Computed values

DFT-LDA gives LiFeAl2 (P4/mmm) a repulsion by spin fluctuations μₛ of 0.43.
DFT-LDA predicts that BaNi2P2 (I4/mmm) has a repulsion by spin fluctuations μₛ of 0.14.